Computed values

Within ωB97M-V without VV10//ωB97X-D3(BJ), gaseous GaH2(OH2) (name: aquadihydridogallium) (remark: not checked against measurements) is found to have a mean static electronic polarizability ⟨α⟩ of 7.52 Å^3.
interstitial C at the Σ3 (112)[1-10] symmetric tilt grain boundary in RuAl with the CsCl structure (1 solute atom per 0.87 nm²) was studied in r²SCAN (remark: not checked against measurements; the host has moments that may be an artifact), where its Δ(2γ_int) per solute atom in the Rice-Wang model, solute at its most stable site on either fracture surface (negative = embrittling) equals -0.25 eV, its segregation-induced change in ideal work of fracture per unit area, solute at its most stable site on either fracture surface equals -0.05 J m-2 and its surface segregation energy from an interstitial site in bulk RuAl, solute at its most stable site on either fracture surface (negative if bound) equals -1.64 eV.
Within PBEsol at r2SCAN's lattice, substitutional silicon on the zirconium site paired with substitutional niobium on the zirconium site in monoclinic ZrO2 (space group P21/c) (charge state -1, C1 symmetry) is found to have an average distance between the defect Si atom and 4 neighboring O atoms of 1.691 Å.
polar orthorhombic (Pca21) HfO2 with Gd on 6.25% of the cation sites and compensating vacancies on 1.56% of the O sites ((001) film at +1% biaxial strain, one quasi-random Hf30Gd2O63 cell, single domain, axis 1 the long one and 3 along the polarization as counted from fluorite) was studied in LDA (remark: not checked against measurements), where its piezoelectric tensor component e33 equals -1.70 C/m², its piezoelectric tensor component e31 equals -1.48 C/m², its piezoelectric tensor component e32 equals -1.40 C/m², its piezoelectric tensor component e15 equals -0.24 C/m² and its piezoelectric tensor component e24 equals 0.61 C/m².
Within ωB97M-V/SMD//B3LYP-D4, the first TS of the aqueous SiF3-SnH3 + HF reaction (Si-Sn bond breaking, cluster model of SiGeSn) (3 further explicit waters, etchant at 1 mol/L, associative path; at this point: Si-F forms and 2 H transfers) is found to have a WBI(Si–Sn_leaving) of 0.91, a partial charge on the central Si from IAO population analysis of 1.59 e, an IAO charge on the leaving Sn of 0.50 e and a Wiberg bond index of the forming Si–F bond of 0.14.
(2,4-dimethylpentadienyl)(ethylcyclopentadienyl)ruthenium adsorbed on bare monoclinic WO3(001) (molecularly adsorbed at 0.92 per nm²) was studied in r2SCAN+rVV10 (remark: the gap nearly closes, so it's sensitive to the cell and method), where its ΔEc,nl on adsorption (nonlocal dispersion term) equals -0.69 eV.
Within HISS, interstitial H near the interface of Si3N4 on the polar faces of GaN (2.5 Å into the amorphous Si3N4 from interface 2, the N face, (000-1), of GaN against Si3N4, bonded to 1 N at charge +1, bonded to 1 Si at charge -1, Fermi level at the VBM of GaN, against H2 molecules) (remark: one site in one model; not checked against measurements) is found to have a defect formation energy E_f for q = +1 of -4.20 eV.
Within ωB97M-V/SMD//B3LYP-D4 with 12 explicit outer waters, the water-solvated [TaF3(OH)2(H2O)] complex (S = 0 state in an octahedral environment) is found to have a sum of IAO charges on the outer-shell water molecules of 0.28 e.
ZrO2 with the monoclinic P21/c structure, Fe acceptors on 18.8% of the cation sublattice, O-site vacancies (4.69%) providing charge compensation (σ = 0, single SQS configuration, Zr26Fe6O61) was studied in HSE06 on r2SCAN+rVV10 geometries (remark: not checked against measurements; an electronic state is unsure), where its highest occupied electronic level measured from that of the polar Pca2_1 structure, with energies lined up at the anions equals -0.03 eV and its ΔE_CBM vs polar Pca21 phase (anion alignment) equals -0.04 eV.
Substitutional chromium on the silicon site in β-Si3N4 (ground-state configuration in each charge state) was studied in DD-r2SCAN (remark: the supercell may bias an open shell's anisotropy; not checked against measurements), where its slope of the defect formation energy versus biaxial strain in the (001) plane (tensile positive) for charge state 0 equals -95 meV/%, its minimum ∂E_form/∂ε over orientations, uniaxial tension along [100] with lateral relaxation, charge state 0 equals -51 meV/% and its strain sensitivity of the defect formation energy under [100] uniaxial tensile stress, signed maximum over orientations (q = 0) equals -12 meV/%.
A Ga atom (with a share of the trapped electrons; neighbours O at 1.83, 1.93 and 2.04 Å; nearest metal In at 2.81 Å; 1.52 Å from the defect) at an O vacancy (charge 0; the missing O was bonded to 1 In and 2 Ga; nearest metals Ga at 1.5 Å, In at 1.9 Å, Ga at 2.7 Å, Zn at 3.2 Å and Zn at 3.3 Å) in low-density a-InGaZnO4 (ρ = 4.75 g/cm³) was studied in LAK on r2SCAN geometries (remark: such values missed their lab check; a learned potential made the glass), where its quadrupole interaction constant C_Q of the ⁷¹Ga nucleus equals 26.3 MHz and its η (EFG) equals 0.73.
Within DD-PBE0 on HSE06 geometries, a selenium-vacancy complex in diamond cubic Si (space group Fd-3m) (charge 0, spin 1, about C3v symmetry, nucleus: Si with 4 Si at 2.36 Å, 3.96 Å from the atom with the most spin, mean of 3 alike) (remark: the ground state is unsure; the isotropic part lacks core polarization) is found to have a ²⁹Si isotropic hyperfine coupling constant of -9.83 MHz and an A_dip(²⁹Si) (A∥ = A_iso + 2A_dip) of -1.63 MHz.
Within harmonic transition-state theory on r2SCAN+rVV10//rev-vdW-DF2, the loss of one O atom from adsorbed CH3CO to the Mo(111) surface, leaving CH3C* and O* (remark: the same calculation in rev-vdW-DF2 missed its lab check on barriers) is found to have a log10(k1/s⁻¹), forward step, T = 200 °C of 9.4, a log10(k1/s⁻¹), forward step, T = 300 °C of 10.1, a log10(k1/s⁻¹), forward step, T = 400 °C of 10.6 and a base-10 logarithm of the per-site reverse rate constant in s⁻¹ at 300 °C and unit coverages of -2.4.
Within r²SCAN, a Zn atom (bonded to 5 O; 3.73 Å from the defect) at an O vacancy holding one H (charge -1; as H on metal; the missing O was bonded to 2 Ga and 1 Zn; nearest metals Ga at 1.8 Å, Zn at 1.9 Å, Ga at 2.7 Å, Ga at 3.1 Å and Ga at 3.4 Å) in amorphous In-Ga-Zn-O (In:Ga:Zn = 1:1:4) (remark: not checked against measurements; a learned potential made the glass; it may ionize in a larger cell; metals trap two of the electrons, and in HSE06 such forms are almost never as stable as charge +1; without the cell's charged background, about 0.2 eV higher per unit of positive charge; with the core hole its sign may differ) is found to have an initial-state Zn 1s binding energy relative to the average for zinc in the defect-free film of -0.01 eV and an initial-state ΔBE(Zn 1s) vs. the same atom without the defect of -0.11 eV.
Within B2GP-PLYP-D3(BJ)//ωB97X-D3(BJ), the gas-phase dissociation GaH2(NHMe) → GaH2 + NHMe (remark: not checked against measurements) is found to have a BDE(0 K) of 3.74 eV.
Within r2SCAN+rVV10, N-substituted o-Hf0.5Zr0.5O2 (Pca2₁, polar) with N on 3.12% of anion sites and compensating vacancies on 1.56% of O sites ((001) film with εxx = εyy = 0% in the film plane, one quasirandom Hf16Zr16O61N2 supercell, monodomain, index 1 for the long axis, index 3 for the polarization direction relative to fluorite) (remark: not checked against measurements) is found to have a stiffness coefficient C44 of 88 GPa, a stiffness coefficient C55 of 89 GPa and a stiffness coefficient C66 of 123 GPa.